Simulation summary

AsF6K (010) surface in C2/m, #12, 15.4 Å thick by HSE06 => conduction band minimum below the vacuum level 3.0 eV
CuGa5Te8 in P-42m, neutral Ga vacancy (site 2 of 2), 28-atom cell by HSE06 => computed widest gap in the density of states around E_F 0.804 eV, computed energy of the lowest unoccupied state relative to the highest occupied state 0.000 eV
GaSc2Zn (110) surface in Fm-3m, #225, 9.3 Å thick by HISS => computed band gap E_g 0.0 eV
Cl2PRh, substitutional Te on the P site (Te_P) in a sheet, 1-in-9 replacement by LDA (remark: doubtful) => vacuum work function 5.9 eV
KCuH2 in I-42d, neutral H vacancy, 32-atom cell by AM05 => total spin magnetic moment of the cell 0.926 Bohr magnetons, largest single-site spin moment (m_max) 0.179 Bohr magnetons
InMgS4Sc in Imma, #74, substitutional Cl on the S site (Cl_S) (next to 1 In, 1 Mg and 2 Sc), 1-in-16 replacement by HSE06 => computed widest gap in the density of states around E_F 1.615 eV, computed energy of the lowest unoccupied state relative to the highest occupied state 0.000 eV
S2Se4Zr3, substitutional Bi on the Se site (Bi_Se) (site 1 of 2) in a sheet, 1-in-12 replacement by r2SCAN => unit cell dimension a 3.763 Å, b 19.58 Å, thickness excluding van der Waals radii 3.659 Å, mean dopant-site bond length (CN = 3) 3.073 Å, areal strain based on area per atom -0.448 %
B3W4, (010)-oriented film, with a thickness of about 8 Å by HSE06 => vacuum work function 4.7 eV
MgBe2Te3 in Cc by r2SCAN => m_e* 0.36 m₀
Na7PbLi8S8 in Cm, middle pair by PBEsol0 => computed energy of the lowest unoccupied state relative to the highest occupied state 2.228 eV
P3S4Sc8 in C2/m, #12, substitutional Se on the P site (Se_P) (site 2 of 2), 1-in-6 replacement by OFR2 (remark: doubtful: it includes the strain energy of another functional's geometry) => substitutional energy -0.1 eV
Nb5PSi2 in Fmmm, #69, neutral antisite P on the Si sublattice (P_Si), relative to the pure elements, supercell of 32 atoms by HSE06 (remark: doubtful: it includes the strain energy of another functional's geometry) => energy of formation -0.4 eV
NbW3 in Fm-3m, #225 by PET-OMAD-S (machine-learned potential) => lowest zone-center optical phonon frequency (negative if imaginary) 161.5 cm⁻¹
YMnGe in Pnma, neutral Ge vacancy, 24-atom cell, from the pure elements by HSE06 (remark: doubtful: it includes the strain energy of another functional's geometry) => energy of formation 3.3 eV
HfTiSi4 in Pmma, (100) surface, 9.0 Å film by PBEsol => surface energy 1.8 J/m^2
S2Sn in I41/amd, #141, substitutional Pd on the Sn site (Pd_Sn), 1-in-8 replacement by r2SCAN => unit cell dimension a 7.341 Å, c 10.35 Å, mean dopant-site bond length (CN = 6) 2.412 Å, change in average atomic volume -1.914 %
A15 GeMo3, substitutional Ni on the Ge site (Ni_Ge), 12.5% Ni substitution by r2SCAN => unit cell dimension a 4.925 Å, mean dopant-site bond length (CN = 12) 2.724 Å, change in average atomic volume -0.469 %
ordered YNi2Ge1.5Si0.5 in P-4m2, #115, neutral antisite Ge on the Ni sublattice (Ge_Ni) (site 1 of 3), relative to the pure elements, supercell of 30 atoms by PBEsol => energy of formation 0.7 eV
AgAl3Ba2Zn4 in P-4m2, #115, neutral Ag self-interstitial (Ag_i), relative to the pure elements, supercell of 40 atoms by PBEsol => energy of formation 0.9 eV
ThPo2Br2 in C2/m, (001) surface, 20.2 Å film by PBEsol => vacuum work function 4.8 eV
Cu4Pt5 in P1, #1, substitutional Au on the Cu site (Au_Cu) (site 1 of 4), 1-in-16 replacement by PBEsol => substitutional energy 0.3 eV
Ir3Nb (0001) surface in P63/mmc, #194, 8.9 Å thick by rVV10+SOC => computed band gap E_g 0.0 eV
Cr3Cu2S8Sb in R-3m, #166, substitutional Zn on the Cu site (Zn_Cu), 1-in-4 replacement by r2SCAN => substitutional energy -1.0 eV
HfSn4S9Se in Cm, sheet, 2 layers by r²SCAN+D3(BJ)-ATM => computed E_g^dir 1.342 eV